With MACE-MPA-0 (machine-learned potential), we obtain for WTiO4 (space group C2/m) (-0.5% biaxial strain in the (001) plane) an E_strain of 0.538 meV atom⁻¹ and a mean in-plane stress σ∥ (positive = tensile) of -1.316 GPa. With PET-OMat-S (machine-learned potential), we obtain for c-BP (uniaxial strain ∥ [111]: -4.5%, transverse dimensions constant) an E_strain of 30.46 meV atom⁻¹ and a uniaxial stress σ (positive in tension) of -19.02 GPa.